Simulation summary

According to r2SCAN+D3(BJ), GaSeCl (P2$_{1}$/m) has a mean distance from the Se site to its 3 nearest neighbours of 2.454 Å. At the r2SCAN+D3(BJ) level, PtNiSe$_{4}$ (C2/m) shows a mean distance from the Se site to its 3 nearest neighbours of 2.453 Å.